Calculated properties

Calculations on Ga3AgNd in I4mm, #107 with r²SCAN+rVV10 yield a G of 35 GPa and an elastic modulus (E) of 92 GPa.
Calculations on Ni7O8 in Fm-3m, #225 with r²SCAN+U+rVV10 yield a G of 101 GPa and an elastic modulus (E) of 258 GPa.